First-principles data

compound; system; method; remark; ²⁷Al CQ [MHz]
bixbyite Y2O3; nitrogen-aluminum pair (N_O–Al_Y), charge +2, spin 1/2, on the Y site with 6 O at a mean 2.28 Å, about C1 symmetry, nucleus: Al with 3 O at 1.78 to 1.81 Å and 1 N at 1.92 Å, part of the defect, 1.92 Å from the atom with the most spin; DD-PBE0 on HSE06 geometries; the sign means little, as η is near 1; -6.14